Computed values

At the LAK on r²SCAN geometries level, an O atom (bonded to 1 In, 1 Ga and 1 Zn; 3.94 Å from the defect) at an O vacancy holding two H (charge 0; as two H on metals; the missing O was bonded to 2 In and 1 Ga; nearest metals In at 2.0 Å, Ga at 2.0 Å, In at 2.9 Å, Ga at 3.6 Å and Ga at 3.9 Å) in amorphous InGaZnO4 (remark: such values missed their lab check; a learned potential made the glass; includes a lasting rearrangement of the glass) shows a nuclear quadrupole coupling constant C_Q of ¹⁷O of 4.28 MHz.